Simulation summary

| compound | space group | functional | volume [Å³/atom] |
|---|---|---|---|
| HfSnO4 | Cmmm | PET-OMat-S (machine-learned potential) | 12.7 |